Calculated properties

Within PET-MAD-S 1.6+D3(BJ) (machine-learned potential), HgZn₃Mg₆S₂Te₈ [No. 8] is found to have an incompressibility of 42 GPa.

Zn₂AuPd₆ [No. 69] was studied in MACE-MPA-0 (machine-learned potential), where its incompressibility equals 145 GPa.

ZrHf₃Li₂N₆ [No. 8] was studied in PET-OMat-S (machine-learned potential), where its incompressibility equals 130 GPa.

Within PBEsol, RhLaLiSi₂ [No. 22] (remark: doubtful: it relaxed to a cell whose proportions differ from the given one's by over 8%) is found to have an incompressibility of 109 GPa.

Co₅Cr [No. 38] was studied in PBEsol (remark: doubtful), where its incompressibility equals 245 GPa.

Within PBEsol, MgPt2Al [I4/mmm] is found to have an incompressibility of 173 GPa.

GaZnPdRh [No. 216] was studied in PBEsol, where its incompressibility equals 191 GPa.

Co₄YBaP₄ [No. 123] was studied in r2SCAN, where its incompressibility equals 118 GPa.

HgNa₂F₄ [No. 12] was studied in PBEsol, where its incompressibility equals 45 GPa.

Within PBEsol, Ru₄OsCrV₆ [No. 71] is found to have an incompressibility of 279 GPa.

Within PET-OMat-S (machine-learned potential), WTiTaZrC₄ [No. 8] is found to have an incompressibility of 278 GPa.

Within PET-OMat-S (machine-learned potential), Hf3Ni2Si2Ge2 [Cm] is found to have an incompressibility of 149 GPa.